Calculated properties

## In₂Ba₂AsP in Pmn2₁
sX-LDA results
DOS within ~0.4 eV of EF: 0.172 states/eV per atom

## Cu10Sn3 in P63/m, Mn substituting for Cu (site 1 of 4), 1 in 20
HSE06 results
DOS within ~0.4 eV of EF: 0.171 states/eV per atom
spin polarization around the Fermi energy: 0.32 %
net magnetic moment of the simulation cell (spin only): 4.48 μ_B
maximum local spin moment: 4.431 μ_B

## PdFe₄Hf in F4̄3m
HSE06 results
DOS within ~0.4 eV of EF: 0.504 states/eV per atom
spin polarization around the Fermi energy: -32.99 %
maximum local spin moment: 2.951 μ_B

## pyrite-type iridium dioxide, Se-for-Ir substitution, 25% Se
LDA results
DOS within ~0.4 eV of EF: 0.535 states/eV per atom

## ordered Ba₀.₇₅Ca₀.₂₅Mg in P4/mmm, Mn-for-Mg substitution (9-fold site), 1 in 16
BEEF-vdW results
DOS within ~0.4 eV of EF: 1.016 states/eV per atom
spin polarization around the Fermi energy: -4.44 %
net magnetic moment of the simulation cell (spin only): 4.498 μ_B
maximum local spin moment: 4.173 μ_B

## dititanium carbide (Ti₂C) in Fd3̄m, P-for-C substitution, 12.5% P
BEEF-vdW results
DOS within ~0.4 eV of EF: 0.649 states/eV per atom

## RuCoNi2 in P-6m2, Cu substituting for Ru, 11.1% Cu
PBEsol results
DOS within ~0.4 eV of EF: 1.304 states/eV per atom
spin polarization around the Fermi energy: -33.47 %
net magnetic moment of the simulation cell (spin only): 25.65 μ_B
maximum local spin moment: 1.790 μ_B

## Al₂Zn₄Ca in I4/mmm
optB86b-vdW results
DOS within ~0.4 eV of EF: 0.392 states/eV per atom

## Mo3ReS6Se2 in Pmm2, neutral S vacancy (next to 2 Mo and 1 Re), 24-atom cell
vdW-DF results
DOS within ~0.4 eV of EF: 0.189 states/eV per atom

## cadmium silicon arsenide (CdSiAs₂) in P4̄m2, In-for-Si substitution, 1 in 8
r2SCAN+D4 results
DOS within ~0.4 eV of EF: 0.247 states/eV per atom

## Ga₂Ru₂YB in P4/mmm, neutral Ru-on-Ga antisite, 24-atom cell
HSE06 results
DOS within ~0.4 eV of EF: 0.326 states/eV per atom

## Al₂Ru₃Ta in P4/mmm, Zr-for-Ta substitution, 1 in 4
HSE06 results
DOS within ~0.4 eV of EF: 0.272 states/eV per atom

## NiCoMoSi₃ in Pm
WC results
DOS within ~0.4 eV of EF: 0.512 states/eV per atom

## Bi₂AuMg₆ in P6̄2m
rMS-RPBEl results
DOS within ~0.4 eV of EF: 0.266 states/eV per atom

## tantalum mononitride (TaN) in P6̄2m, Cr-for-Ta substitution (6-fold site), 16.7% Cr
TASK results
remark: doubtful: the cells may differ in a second way, such as a distortion that only some of them made, so their differences needn't come from the stated change
DOS within ~0.4 eV of EF: 0.291 states/eV per atom
spin polarization around the Fermi energy: 61.05 %
net magnetic moment of the simulation cell (spin only): 1.655 μ_B
maximum local spin moment: 2.736 μ_B

## Ir2CuO6 in P42/mnm
HISS results
DOS within ~0.4 eV of EF: 0.315 states/eV per atom

## ScMg₇ in I4/mmm, neutral Mg-site vacancy (next to 12 Mg), 72-atom cell
PBEsol results
DOS within ~0.4 eV of EF: 0.571 states/eV per atom

## SnAl₃Ga₂Ba₅ in P6̄m2
r²SCAN results
DOS within ~0.4 eV of EF: 0.414 states/eV per atom

## TaZrSeTe₃ in P3m1, neutral Te-on-Ta antisite, 24-atom cell
rMS-RPBEl results
DOS within ~0.4 eV of EF: 0.436 states/eV per atom

## Ir₃Ru₃W₂ in P6̄m2, Hf-for-W substitution (site 1 of 2), 1 in 6
r²SCAN results
DOS within ~0.4 eV of EF: 0.673 states/eV per atom

## α-iron(II) molybdate
PBEsol results
DOS within ~0.4 eV of EF: 0.369 states/eV per atom
spin polarization around the Fermi energy: -99.45 %
maximum local spin moment: 3.413 μ_B

## Ba3Sr3Sn2PbGe3 in C2
HSE06 results
DOS within ~0.4 eV of EF: 0.306 states/eV per atom

## ZnCo₂Rh₉ in P4/mmm
r²SCAN results
DOS within ~0.4 eV of EF: 1.028 states/eV per atom
spin polarization around the Fermi energy: -24.40 %
maximum local spin moment: 2.251 μ_B

## ordered Cd₀.₅Hg₀.₅O in Pmmn
mBEEF results
DOS within ~0.4 eV of EF: 0.287 states/eV per atom